Task: estimate the r²SCAN+D3(BJ) result for Mo3VS5Se3 in P3m1.
Answer: density of states within about 0.4 eV of the Fermi level 0.103 states/eV per atom, spin polarisation near the Fermi level -45.93 % and largest spin moment on one atom 0.954 μB

Q: What does DFT (LDA) give for MnNb2Ge in Ama2?
A: The density of states within about 0.4 eV of the Fermi level is 0.620 states/eV per atom and the energy of mixing from Mn3Ge and Nb3Ge in the Pm-3n structure is -11.13 meV/atom.

Task: estimate the DFT-r2SCAN result for cubic AlTi2W in Fm-3m (remark: doubtful: the average over energy may be far from the value at the Fermi level itself, and can even change the other way).
Answer: density of states within about 0.4 eV of the Fermi level 0.617 states/eV per atom

Q: What does DFT-PBEsol give for trigonal N2NbTa in P-3m1?
A: The density of states within about 0.4 eV of the Fermi level is 0.284 states/eV per atom, the shear modulus (Hill average) is 205.4 GPa, the Young's modulus (Hill average) is 513.3 GPa, the elastic constant C11 is 523.1 GPa, the elastic constant C12 is 275.3 GPa and the elastic constant C13 is 168.1 GPa.

Task: estimate the DFT-HSE06 result for rhombohedral Ag2Al3Cu2 in R3m.
Answer: density of states within about 0.4 eV of the Fermi level 0.221 states/eV per atom

Q: What does DFT-r2SCAN give for tetragonal Mo2NiRh in P4/mmm?
A: The density of states within about 0.4 eV of the Fermi level is 0.854 states/eV per atom.

Task: estimate the TM result for Mg3Rh3Bi in R-3m.
Answer: density of states within about 0.4 eV of the Fermi level 0.437 states/eV per atom

Q: What does DFT-PBEsol give for K-site Sr (SrK) in trigonal Cd2KNaSb2 in P-3m1 (1 in every 4 substituted)?
A: The density of states within about 0.4 eV of the Fermi level is 0.156 states/eV per atom.